{"formula": "gas-phase dissociation SbMe2(OSiMe3)⁻ → SbMe2⁻ + OSiMe3", "xc": "ωB97M-V//ωB97X-D3(BJ)", "remark": "not checked against measurements; the ion is at best metastable", "dissociation energy at 0 K [eV]": 2.84}
{"formula": "gas-phase dissociation NbCl5(NCMe)⁻ (in loosely held pieces) → NbCl4(NCMe)⁻ (rearranged) + Cl", "case": "NCMe: acetonitrile", "xc": "ωB97M-V//ωB97X-D3(BJ)", "remark": "not checked against measurements; a ground state's spin is unsure; the ion may have a lower form", "dissociation energy at 0 K [eV]": 3.38}
{"formula": "gas-phase dissociation BMe2(SiMe3)⁺ → BMe(SiMe3) + CH3⁺", "xc": "ωB97M-V//ωB97X-D3(BJ)", "remark": "not checked against measurements", "dissociation energy at 0 K [eV]": 6.10}
{"formula": "the gas-phase dissociation GaMe3(py)⁺ → GaMe3⁺ + pyridine", "case": "py: pyridine", "xc": "ωB97M-V//ωB97X-D3(BJ)", "remark": "not checked against measurements", "dissociation energy at 0 K [eV]": 1.91}
{"formula": "gas-phase dissociation Te(NH2)(NHtBu)⁻ → Te(NHtBu)⁻ + NH2", "xc": "ωB97M-V//ωB97X-D3(BJ)", "remark": "not checked against measurements", "dissociation energy at 0 K [eV]": 0.90}
{"formula": "the gas-phase dissociation HfCl3(hmds)⁺ → HfCl3⁺ + hmds", "case": "hmds: bis(trimethylsilyl)amido", "xc": "ωB97M-V//ωB97X-D3(BJ)", "remark": "not checked against measurements", "dissociation energy at 0 K [eV]": 4.07}
{"formula": "gas-phase dissociation CoCp(CO)(thf)⁻ (in loosely held pieces) → Co(CO)(thf) + Cp⁻", "case": "thf: tetrahydrofuran", "xc": "ωB97M-V//ωB97X-D3(BJ)", "remark": "not checked against measurements; spin-contaminated", "dissociation energy at 0 K [eV]": 1.96}
{"formula": "gas-phase channel Mn(SiH3)(CO)4⁺ (rearranged structure) → Mn(SiH3)(CO)3⁺ + CO", "xc": "ωB97M-V//ωB97X-D3(BJ)", "remark": "not checked against measurements; far from the other functionals; a ground state's spin is unsure", "dissociation energy at 0 K [eV]": 0.78}
{"formula": "the gas-phase dissociation MoCl5(NiPr2)⁻ → MoCl5 + NiPr2⁻", "xc": "ωB97M-V//ωB97X-D3(BJ)", "remark": "not checked against measurements", "dissociation energy at 0 K [eV]": 4.68}
{"formula": "the gas-phase dissociation Hf(vinyl)(NMe2)3⁻ → Hf(vinyl)(NMe2)2 + NMe2⁻", "xc": "ωB97M-V//ωB97X-D3(BJ)", "remark": "not checked against measurements; the ion is at best metastable", "dissociation energy at 0 K [eV]": 3.35}
{"formula": "gas-phase dissociation MgPhCl⁺ (rearranged) → MgCl⁺ + Ph", "xc": "ωB97M-V//ωB97X-D3(BJ)", "remark": "not checked against measurements", "dissociation energy at 0 K [eV]": 2.49}
{"formula": "gas-phase dissociation Cr(CO)5(SMe2)⁻ (in loosely held pieces) → Cr(CO)4(SMe2)⁻ + CO", "xc": "ωB97M-V//ωB97X-D3(BJ)", "remark": "not checked against measurements", "dissociation energy at 0 K [eV]": 1.10}
{"formula": "the gas-phase dissociation Y(NH2)(OEt)2⁻ → Y(NH2)(OEt)⁻ + OEt", "xc": "ωB97M-V//ωB97X-D3(BJ)", "remark": "not checked against measurements; a structure keeps a stray imaginary mode", "dissociation energy at 0 K [eV]": 4.33}
{"formula": "gas-phase dissociation PtF(acac)⁺ → PtF + acac⁺ (rearranged)", "case": "acac: acetylacetonato", "xc": "ωB97M-V//ωB97X-D3(BJ)", "remark": "not checked against measurements; far from the other functionals", "dissociation energy at 0 K [eV]": 3.42}
{"formula": "gas-phase dissociation MnEt(CO)5⁺ → MnEt(CO)4⁺ + CO", "xc": "ωB97M-V//ωB97X-D3(BJ)", "remark": "not checked against measurements; far from the other functionals; the double hybrid and the other functionals disagree", "dissociation energy at 0 K [eV]": 0.49}
{"formula": "gas-phase dissociation GeCl3(hfac)⁺ → GeCl2(hfac) + Cl⁺", "case": "hfac: hexafluoroacetylacetonato", "xc": "ωB97M-V//ωB97X-D3(BJ)", "remark": "not checked against measurements", "dissociation energy at 0 K [eV]": 6.12}